Calculated properties

Compound  Space group  Case  Method  Result
(100)-oriented SrHfIr2Al surface  I-4m2  4.2 Å thin film  DFT (PBEsol)  work function φ 3.4 eV
(110)-oriented Mg3IrAu2 surface  P4/mmm  11.0 Å thin film  DFT (PBEsol)  average DOS within approximately ±0.2 eV of the Fermi level 0.432 states/eV per atom
lanthanum yttriate  R-3  -  DFT (PBEsol)  Hill-averaged shear modulus G_H 48.07 GPa; E_VRH 127.8 GPa; C11 231.7 GPa; C12 127.1 GPa; C13 84.05 GPa; C33 135.6 GPa
TiCo2Al5  I4/mmm  neutral Al vacancy (13-fold site), supercell size: 32 atoms, reference: pure elements  DFT (r2SCAN)  formation energy E_f 3.2 eV